DFT-r2SCAN gives Hf₃Co₈In [P3m1] an electric field gradient Vzz at In of 1.35 ×10²¹ V/m², an electric field gradient asymmetry η at the indium nucleus of 0.00, a size of the In NMR quadrupolar coupling CQ of 25.2 MHz and a highest pure quadrupole resonance frequency of indium of 4.20 MHz.